With r²SCAN with spin–orbit coupling, we obtain for YZrF$_{7}$ in P2$_{1}$, #4 a VB spin splitting of 1 meV and a conduction-band spin splitting of 4 meV.

With r²SCAN with spin–orbit coupling, we obtain for Rb3Ag2Cl5 in Immm a VB spin splitting of 0.00 meV, a spin-splitting parameter α of the valence band of 0.00 eV Å, a conduction-band spin splitting of 0.00 meV and a conduction-band spin-splitting coefficient α of 0.00 eV Å.

Calculations on K$_{2}$Cu$_{2}$PdBr$_{6}$ in C2/m, #12 with r²SCAN with spin–orbit coupling yield a VB spin splitting of 0.00 meV, a spin-splitting parameter α of the valence band of 0.00 eV Å, a conduction-band spin splitting of 0.00 meV and a conduction-band spin-splitting coefficient α of 0.00 eV Å.

Calculations on C19H19FeN in P21 with r²SCAN with spin–orbit coupling yield a VB spin splitting of 0.00 meV and a conduction-band spin splitting of 0.00 meV.

With r²SCAN with spin–orbit coupling, we obtain for SrSe$_{3}$ in Pc, #7 a VB spin splitting of 4 meV, a spin-splitting parameter α of the valence band of 0.12 eV Å, a conduction-band spin splitting of 0.00 meV and a conduction-band spin-splitting coefficient α of 0.29 eV Å.

With r²SCAN with spin–orbit coupling, we obtain for BiRhO$_{3}$ in R3c, #161 a VB spin splitting of 100 meV, a conduction-band spin splitting of 0.00 meV and a conduction-band spin-splitting coefficient α of 0.12 eV Å.

Calculations on Cs$_{2}$Al$_{2}$O(AsO$_{4}$)$_{2}$ in P$\bar{1}$, #2 with r²SCAN with spin–orbit coupling yield a VB spin splitting of 0.00 meV, a spin-splitting parameter α of the valence band of 0.00 eV Å, a conduction-band spin splitting of 0.00 meV and a conduction-band spin-splitting coefficient α of 0.00 eV Å.

With r²SCAN with spin–orbit coupling, we obtain for Y$_{2}$PoO$_{2}$ in I4/mmm, #139 a VB spin splitting of 0.00 meV, a spin-splitting parameter α of the valence band of 0.00 eV Å, a conduction-band spin splitting of 0.00 meV and a conduction-band spin-splitting coefficient α of 0.00 eV Å.

With r²SCAN with spin–orbit coupling, we obtain for Rb$_{3}$BaMg$_{2}$F$_{9}$ in P$\bar{3}$m1, #164 a VB spin splitting of 0.00 meV, a spin-splitting parameter α of the valence band of 0.00 eV Å, a conduction-band spin splitting of 0.00 meV and a conduction-band spin-splitting coefficient α of 0.00 eV Å.

Calculations on C$_{3}$H$_{5}$LiO$_{2}$ in P2$_{1}$/c, #14 with r²SCAN with spin–orbit coupling yield a VB spin splitting of 0.00 meV, a spin-splitting parameter α of the valence band of 0.00 eV Å, a conduction-band spin splitting of 0.00 meV and a conduction-band spin-splitting coefficient α of 0.00 eV Å.

Calculations on NaInGa$_{2}$I$_{4}$ in P2/m, #10 with r²SCAN with spin–orbit coupling yield a VB spin splitting of 0.00 meV, a spin-splitting parameter α of the valence band of 0.00 eV Å, a conduction-band spin splitting of 0.00 meV and a conduction-band spin-splitting coefficient α of 0.00 eV Å.

Calculations on La2SeS2 in Immm with r²SCAN with spin–orbit coupling yield a VB spin splitting of 0.00 meV, a spin-splitting parameter α of the valence band of 0.00 eV Å, a conduction-band spin splitting of 0.00 meV and a conduction-band spin-splitting coefficient α of 0.00 eV Å.